First-principles data

HSE06 hybrid DFT predicts that Ag on In's site in bixbyite In2O3 (Ia-3) (charge +1, spin 1/2, on the In site with 6 O at a mean 2.18 Å, about Ci symmetry, nucleus: Ag with 6 O at 2.04 to 2.24 Å, part of the defect and with the most spin) (remark: transition-metal guests' couplings missed their lab check; the orbital term is left out, and may be large) has an axial component b of the ¹⁰⁷Ag hyperfine tensor (A∥ = A_iso + 2b) of -20.6 MHz.